* Mo(CO)6 on unpassivated hexagonal La2O3(0001), coverage 0.83 per nm², intact: r2SCAN+rVV10 (remark: a bond of the surface opens) Q_Bader(adsorbate), net -0.37 e, adsorption-induced vacuum level shift 0.93 eV